Simulation summary

An In atom (bonded to 5 O; 3.20 Å from the defect) at interstitial H (charge +1; as a hydroxyl; nearest metals Ga at 2.3 Å, Ga at 2.4 Å, Ga at 2.6 Å, Zn at 2.7 Å and In at 2.7 Å) in amorphous In-Ga-Zn-O (In:Ga:Zn = 2:2:1) was studied in r2SCAN (remark: not checked against measurements; a learned potential made the glass; without the cell's charged background, about 0.2 eV higher per unit of positive charge; with the core hole its sign may differ), where its initial-state chemical shift of the In 1s binding energy from its mean in the defect-free film equals 0.36 eV and its initial-state In 1s core-level binding energy shift relative to the same atom in the defect-free structure equals 0.14 eV.